## Au-Cu-Co-Sn compound AuCuCoSn (P3m1, #156), under 5 GPa
PBEsol results
DOS near E_F (about ±0.2 eV): 0.624 states/eV per atom
average electron speed at the Fermi level: 3.577 10⁵ m/s
isotropically averaged Drude plasma energy: 4.070 eV
Drude plasma frequency for light polarized in the basal plane: 4.297 eV
bare c-axis plasma frequency ω_p,c: 3.573 eV
direction-averaged ρλ: 12.28 10⁻¹⁶ Ω m²

## Au-Cu-Zn compound AuCu2Zn (P4/mmm, #123)
optB88-vdW results
DOS near E_F (about ±0.2 eV): 0.305 states/eV per atom
average electron speed at the Fermi level: 9.318 10⁵ m/s

## NbZn6Sn (P4/mmm), on the lattice of NbPd6Sn
PBEsol results
DOS near E_F (about ±0.2 eV): 0.347 states/eV per atom

## Lu-Rh-Ni compound Lu3RhNi2 (P4/mmm, #123)
HSE12s results
DOS near E_F (about ±0.2 eV): 0.450 states/eV per atom